At the HISS level, an O vacancy with added H near the interface of amorphous HfO2 on monolayer MoS2 (1.1 Å into the amorphous HfO2 from interface 1) (remark: one site in one model; one charge is only metastable; the passivant doesn't stay bonded at the defect; includes a wider rearrangement of the stack; a broken-symmetry spin state; the same calculation in HSE06 missed its lab check) shows an Et − EV (+1/0, ML MoS₂) of 2.95 eV.